* 2H-MoS2 (P63/mmc) with As on 1% of the S sites (3.7×10²⁰ cm⁻³), bulk layered crystal, periodic array of neutral dopants, at the undoped r2SCAN+rVV10 lattice, no spin-orbit coupling: TASK on r2SCAN+rVV10 geometries (remark: not checked against measurements) energy of the conduction valley at K relative to the valley between Γ and K (undoped host) -0.072 eV, change on doping in the energy of the conduction valley at K relative to the valley between Γ and K 0.009 eV